- BN (F-43m), W on B's site, neutral, 1 unpaired electron, 1e20 defects/cm³: PBEsol (partly with r2SCAN force constants) + T-matrix and Boltzmann transport (remark: the same calculation in r2SCAN missed its lab check; leaves out scattering by the defect's spin or reorientation; from a small supercell, whose images affect the defect strongly; the force constants are rough; sensitive to a small gap between the defect's levels) mean phonon-defect scattering rate τ⁻¹ at a frequency of 3 THz 100 ns⁻¹, mean phonon-defect scattering rate τ⁻¹ at a frequency of 4 THz 420 ns⁻¹, mean phonon-defect scattering rate τ⁻¹ at a frequency of 6 THz 39 ns⁻¹, mean phonon-defect scattering rate τ⁻¹ at a frequency of 8 THz 46 ns⁻¹, mean phonon-defect scattering rate τ⁻¹ at a frequency of 12 THz 110 ns⁻¹, mean phonon-defect scattering rate τ⁻¹ at a frequency of 16 THz 150 ns⁻¹
- zinc-blende boron arsenide, O-for-As substitution, q = -1, spin moment 2 μB, O relaxed off-site, defect density 1e20 cm⁻³, without phonon-carrier scattering: r2SCAN + T-matrix and Boltzmann transport (remark: this method missed its lab check on dopants that give free carriers; leaves out scattering by the defect's spin or reorientation) mean phonon-defect scattering rate τ⁻¹ at a frequency of 1.5 THz 0.92 ns⁻¹, mean phonon-defect scattering rate τ⁻¹ at a frequency of 2 THz 3.0 ns⁻¹, mean phonon-defect scattering rate τ⁻¹ at a frequency of 3 THz 19 ns⁻¹, mean phonon-defect scattering rate τ⁻¹ at a frequency of 4 THz 80 ns⁻¹, mean phonon-defect scattering rate τ⁻¹ at a frequency of 6 THz 84 ns⁻¹, mean phonon-defect scattering rate τ⁻¹ at a frequency of 8 THz 85 ns⁻¹